{"compound": "O2 on the fully Ge–H terminated Ge(111) surface", "system": "adsorbed without dissociation, 0.80/nm²", "method": "rev-vdW-DF2//r2SCAN+rVV10", "remark": "not checked against measurements; at best metastable, as a reacted form is lower in r2SCAN+rVV10", "adsorption energy (negative if bound) [eV]": -0.07}
{"compound": "Fe_6 on clean rutile TiO2(110)", "system": "adsorption only, no surface reaction", "method": "rev-vdW-DF2", "remark": "the same calculation in r2SCAN+rVV10 missed its lab check; depends on the slab's thickness; the flat form isn't level", "energy of the heaped or upright form less the flat-lying form [eV]": -0.32}
{"compound": "Re single atom on a free-standing 1H-WS2 monolayer with a single O-for-S substitution in the top S layer", "method": "RPBE on r2SCAN+rVV10 geometries", "remark": "not checked against measurements; assumes that the spin changes freely; a lower state that displaces an atom of the sheet isn't counted", "barrier to pass through the sheet from its deepest site [eV]": 3.86}
{"compound": "the gas-phase ligand exchange Hf(CH3)2I2 + Al(CH3)3 → Hf(CH3)3I + Al(CH3)2I", "method": "PBE0-D3(BJ)//ωB97X-D3(BJ)", "remark": "not checked against measurements", "reaction enthalpy at 298 K [kJ/mol]": 29.4}
{"compound": "indium gallium oxide (amorphous, 1 In per 1 Ga)", "system": "O atom (bonded to 3 In and 1 Ga; to 2 In and 1 Ga without the defect; 3.38 Å from the defect) at an O vacancy with one H 3.2 Å away (charge -1; as H on metal; the missing O was bonded to 1 In and 2 Ga; the metals nearest to the vacant site are In at 1.7 Å, Ga at 1.7 Å, Ga at 2.2 Å, Ga at 2.6 Å and Ga at 3.5 Å)", "method": "LAK on r2SCAN geometries", "remark": "such values missed their lab check; a learned potential made the glass; metals trap two of the electrons, and in HSE06 such forms are almost never as stable as charge +1; includes a lasting rearrangement of the glass", "quadrupole coupling C_Q of ¹⁷O [MHz]": 3.21}
{"compound": "zinc-blende gallium arsenide", "system": "As–B complex (AsGa–BGa), charge +2, Cs symmetry, local vibrational mode: the 2nd highest of 3", "method": "HSE06 at r2SCAN's lattice", "harmonic wavenumber (64-site cell, one k-point) [cm-1]": 525}
{"compound": "tantalum", "space_group": "No. 229", "system": "Rh randomly substituted for Ta, N_defects/N_sites = 3.0/100", "method": "DFT-PBEsol", "density [g/cm³]": 17.1, "volume change from the perfect crystal with as many sites (uncertain by 0.5 points or more) [%]": -0.8}
{"compound": "rutile tin dioxide", "system": "substitutional Ir on the Sn site (IrSn), charge +1, spin 1, about D2h symmetry, nucleus: Sn with 6 O at 2.05 to 2.09 Å, 3.21 Å from the atom with the most spin, mean of 2 alike", "method": "DFT-HSE06", "remark": "the isotropic part lacks core polarization", "principal ¹¹⁹Sn hyperfine value (smallest in size) [MHz]": 60.2, "principal ¹¹⁹Sn hyperfine value (middle in size) [MHz]": 61.4, "principal ¹¹⁹Sn hyperfine value (largest in size) [MHz]": 63.0}
{"compound": "hydroxylated wurtzite ZnO(0001) surface with 5.6 OH per nm² in bridge sites", "system": "Si atom (in C6H16NSi; bonded to 2 H and N, and to O of the surface) of reacted SiH3(NiPr2) (split into C6H16NSi (on O) and H (on Zn)), areal coverage of 0.92 per square nanometer", "method": "r2SCAN ΔSCF on r2SCAN+rVV10 geometries", "remark": "not checked against measurements; the slab has an unscreened polarization field; other products may be lower", "core-level Si 2p3/2 binding-energy shift (relative to Si bonded to 3 H and N in gaseous SiH3(NiPr2)) [eV]": -2.08, "initial-state part of the Si 2p3/2 shift (relative to Si bonded to 3 H and N in gaseous SiH3(NiPr2)) [eV]": -0.70, "final-state (screening) part of the Si 2p3/2 shift (relative to Si bonded to 3 H and N in gaseous SiH3(NiPr2)) [eV]": -1.38}
{"compound": "the gas-phase dissociative ionization e⁻ + IrCp(vtms)(CO) → Ir(vtms)(CO)⁺ (rearranged) + Cp + 2 e⁻", "system": "vtms: vinyltrimethylsilane", "method": "B2GP-PLYP-D3(BJ)//ωB97X-D3(BJ)", "remark": "not checked against measurements", "thermochemical threshold energy at 0 K [eV]": 10.94}
{"compound": "greenockite (cadmium sulphide)", "system": "substitutional I on the S site (IS)", "method": "r2SCAN+rVV10 with HSE06 band edges + a hydrogenic model with r2SCAN's band mass", "remark": "this method missed its lab check", "transition level above valence band (+1/0) [eV]": 2.20, "transition level below conduction band (+1/0) [eV]": 0.03, "experiment": "CdS (P63mc): defect level below the conduction band = 0.0321 eV (for I, donor), defect level below the conduction band = 0.03 eV (for I, donor, S site)"}
{"compound": "bond scission step NiCl2* → NiCl* + Cl* on the Al/Ni-terminated (110) facet of NiAl at an initial coverage of 12.8 H* per nm²", "system": "A = 0.94 nm²", "method": "harmonic transition-state theory on r2SCAN+rVV10//rev-vdW-DF2", "remark": "the same calculation in rev-vdW-DF2 missed its lab check on clean surfaces' barriers; the layer rearranges into a higher form than its reference, and a lower one may exist; the barrier may be too high, as the path starts above the reactants' lowest state; the saddle has no imaginary mode on a rigid slab", "log10 of the forward rate constant in s⁻¹ (200 °C)": 7.7, "log10 of the forward rate constant in s⁻¹ (300 °C)": 8.6, "log10 of the forward rate constant in s⁻¹ (400 °C)": 9.2}
{"compound": "reaction Ni(CO)4* → Ni(CO)3* + CO* on Ni-terminated δ-Ni2Si(100) (axes b < a < c) precovered with 3.8 CO per nm²", "system": "A = 1.05 nm²", "method": "harmonic transition-state theory on RPBE//rev-vdW-DF2", "remark": "the layer rearranges into a higher form than its reference, and a lower one may exist; only an estimate, as no saddle converged; may be too fast, as any rise to the separated fragments isn't counted", "log10 of the reaction probability per collision from the gas (300 °C, if the layer doesn't block it)": -3.4}
{"compound": "O diffusion along the Σ27 (115)[1-10] symmetric tilt grain boundary in fcc Cu", "method": "DFT-PBEsol", "remark": "the same calculation in r2SCAN missed its lab check", "migration barrier of the interstitial O (along [1-10]) [eV]": 0.37, "migration barrier of the interstitial O (along [55-2]) [eV]": 1.31}
{"compound": "a free film of α (corundum, R-3c) Ga2O3", "system": "with water at a chemical potential of -1.0 eV from a free molecule's energy at 0 K, from bulk and surface energies alone", "method": "LDA on r2SCAN+rVV10 geometries", "remark": "the same calculation in r2SCAN+rVV10 missed its lab check; probably wrong, as the bulk phases come out in the wrong order", "thickness above which it is more stable than the β (C2/m) phase (at that phase's density) [nm]": 11}
{"compound": "amorphous InGaZnO4 of low density (5.24 g/cm³)", "system": "O atom (neighbours In at 2.11 Å (which has 4 O), In at 2.14 Å (4 O), In at 2.20 Å (5 O), In at 2.32 Å (6 O); 3.58 Å from the defect) at an O vacancy with one H 4.1 Å away (charge 0; as H on metal; the missing O was bonded to 2 In and 1 Zn; the metals nearest to the vacant site are In at 1.8 Å, In at 1.9 Å, Zn at 2.2 Å, Zn at 2.5 Å and In at 3.5 Å)", "method": "HSE06 on r2SCAN geometries", "remark": "not checked against measurements; a learned potential made the glass; this form is never the stable one in HSE06", "isotropic ¹⁷O hyperfine coupling [MHz]": -40.3, "principal ¹⁷O hyperfine value (smallest in size) [MHz]": -31.8, "principal ¹⁷O hyperfine value (middle in size) [MHz]": -31.9, "principal ¹⁷O hyperfine value (largest in size) [MHz]": -57.3}
{"compound": "beta-Si3N4", "space_group": "P63/m", "system": "Mg on Si's site next to Ti on Si's site, charge -1, spin 1/2, about C1 symmetry, nucleus: Si with 4 N at 1.72 to 1.74 Å, 1.74 Å from the atom with the most spin, the higher in isotropic coupling's size of 2 such", "method": "PBEsol on HSE06 geometries", "remark": "the isotropic part lacks core polarization", "isotropic ²⁹Si hyperfine coupling a [MHz]": 20.2, "axial ²⁹Si hyperfine coupling b (A∥ = a + 2b) [MHz]": 0.34}
{"compound": "HZO", "space_group": "No. 7", "system": "Al–C complex (AlHf–CO), polar orthorhombic phase, Hf and Zr in alternate (001) planes, charge 0, at a 3-fold site of O, C1 symmetry, local vibrational mode: the 2nd highest of 2", "method": "DFT-r2SCAN", "remark": "its lab check passed, but had no case like this; may lie within the host's longitudinal optical band", "isotope shift of the harmonic wavenumber (¹³C in place of ¹²C at the defect's C) [cm-1]": -6.6}
{"compound": "indium zinc oxide (amorphous, 1 In per 1 Zn)", "system": "metal atom (of those within 4 Å) whose 1s level changes most at an O vacancy (charge +2)", "method": "r2SCAN ΔSCF", "remark": "not checked against measurements; a learned potential made the glass; some sites aren't minima in HSE06; some sites include a lasting rearrangement of the glass", "scatter (1σ) of the core-level In 3d binding-energy shift (over 15 sites where that is In) [eV]": 0.27}
{"compound": "amorphous mixed oxide of indium, gallium and zinc in the atomic proportions 4:2:3", "system": "In atom (with a share of the trapped electrons; neighbours O at 2.05, 2.16, 2.20, 2.31 and 2.42 Å; nearest metal Zn at 2.98 Å; 2.14 Å from the defect) at an O vacancy with one H 3.4 Å away (charge -1; as H on metal; the missing O was bonded to 1 In, 1 Ga and 2 Zn; the metals nearest to the vacant site are In at 1.4 Å, In at 2.1 Å, In at 2.1 Å, Zn at 3.0 Å and Ga at 3.4 Å)", "method": "LAK ΔSCF on r2SCAN geometries", "remark": "not checked against measurements; a learned potential made the glass; metals trap two of the electrons, and in HSE06 such forms are almost never as stable as charge +1; without the cell's charged background, about 0.2 eV higher per unit of positive charge", "core-level In 3d binding-energy shift (relative to its element's mean in the defect-free film) [eV]": -0.52}
{"compound": "the first transition state in the aqueous cleavage of the Si-Ge bond of SiH(GeH3)(OH)-GeH3 (a cluster model of SiGe) by NH2O⁻", "system": "3 further explicit waters, etchant at 1 mol/L, associative path; at this point: Si-O forms and H transfer", "method": "B3LYP-D4/C-PCM", "Si-Ge distance (bond to the leaving group) [Å]": 2.395, "magnitude of the imaginary frequency [cm-1]": 118, "Si-O distance (forming bond) [Å]": 2.373, "angle between the forming bond and the bond to the leaving group [degrees]": 82}
{"compound": "argutite (germania)", "system": "Si–H complex (Si_{Ge}–H_{i}), charge +1, Cs symmetry, local vibrational mode: the highest of 4, mainly a stretch of O-H", "method": "DFT-r2SCAN", "remark": "rough, as the stretch pulls hard on its neighbours", "isotope shift of the harmonic wavenumber (D in place of the defect's H) [cm-1]": -906.0, "harmonic H/D wavenumber ratio (D in place of the defect's H)": 1.373, "isotope shift of the harmonic wavenumber (¹⁸O in place of ¹⁶O at an O 0.99 Å from the defect's H) [cm-1]": -10.9}
{"compound": "ZrSi2 thermal ALD on ZrSi2(021), Si-terminated (axes c < a < b), dosing ZrBr4, then SiH4, then H2", "system": "doses: 10 Pa for 2 s then 100 Pa for 10 s then 100 Pa for 10 s, with 5 s purges", "method": "a mean-field microkinetic model on rev-vdW-DF2 (worse than guessing on published processes)", "remark": "this model missed its lab check; some by-products' volatility is assumed; no growth of ZrSi2; that may be false, as this functional puts deposition too far uphill", "net Si growth per cycle (100 °C) [atoms/nm²]": 0.00, "net Zr growth per cycle (100 °C) [atoms/nm²]": 0.00, "net Si growth per cycle (200 °C) [atoms/nm²]": 0.011, "net Zr growth per cycle (200 °C) [atoms/nm²]": 0.0056, "net Si growth per cycle (300 °C) [atoms/nm²]": 0.16, "net Zr growth per cycle (300 °C) [atoms/nm²]": 0.080}
{"compound": "reconstructed amorphous SiO2 with OH, plus 0.7 HF per nm²", "system": "recoil ejection of Si(OH)2 from the surface, 16.64 eV center-of-mass recoil of Si(OH)2 along the outward normal, with its Si atom 2.52 Å below the highest atom and 2 Si-O bonds to the substrate, cell area 1.45 nm², T = 0 K, one trajectory", "method": "r2SCAN molecular dynamics", "remark": "a learned potential made the glass", "gain in potential energy (at 82.78 fs) [eV]": 11.07, "gain in potential energy (at 103.35 fs) [eV]": 11.44, "gain in potential energy (at 130.93 fs) [eV]": 11.99, "gain in potential energy (at 162.43 fs) [eV]": 11.32}